Calculated properties

α-gallium nitride, Mg_Ga center, charge 0, spin 1/2, about C1 symmetry, nucleus: Ga with 4 N at 1.94 to 1.95 Å, 4.85 Å from the atom with the most spin by PBEsol on HSE06 geometries (remark: may not be the lowest state of this charge; the cell is far too small for this state; not a gapped ground state in this method; the isotropic part lacks core polarization) → isotropic hyperfine parameter a(⁶⁹Ga) -12.1 MHz, anisotropic part (A∥ − a_iso)/2 of the ⁶⁹Ga hyperfine interaction 0.65 MHz
zinc-blende gallium phosphide (space group F-43m, no. 216), V_P center, charge -2, spin 1/2, about C2 symmetry, nucleus: Ga with 4 P at 2.37 to 2.39 Å, 4.26 Å from the atom with the most spin, mean of 2 alike by r²SCAN on HSE06 geometries (remark: this charge is never the stable one; the isotropic part lacks core polarization; in a test radical the isotropic part was over 25% off the all-electron value) → isotropic hyperfine parameter a(⁶⁹Ga) 175 MHz, anisotropic part (A∥ − a_iso)/2 of the ⁶⁹Ga hyperfine interaction 5.86 MHz
IGZO (space group P2/m, no. 10), Li_Zn–N_O, Ga and Zn ordered in rows, charge +1, spin 1/2, on the O site with 2 Ga and 2 Zn at a mean 2.03 Å, about C1 symmetry, nucleus: Ga with 4 O at 1.87 to 2.06 Å and 1 N at 2.10 Å, 2.1 Å from the atom with the most spin by DD-PBE0 on HSE06 geometries (remark: this charge is never the stable one; the isotropic part lacks core polarization) → isotropic hyperfine parameter a(⁶⁹Ga) 4.42 MHz, anisotropic part (A∥ − a_iso)/2 of the ⁶⁹Ga hyperfine interaction 7.94 MHz
beta-Ga2O3 (space group C2/m), vacancy of Ga, charge +1, spin 1, on the Ga site with 4 O at a mean 1.84 Å, about C1 symmetry, nucleus: Ga with 6 O at 1.91 to 2.17 Å, 4.48 Å from the atom with the most spin by DD-PBE0 on HSE06 geometries (remark: a lower, rearranged state exists; the state is in doubt; the isotropic part lacks core polarization) → isotropic hyperfine parameter a(⁶⁹Ga) -10.6 MHz, anisotropic part (A∥ − a_iso)/2 of the ⁶⁹Ga hyperfine interaction 0.66 MHz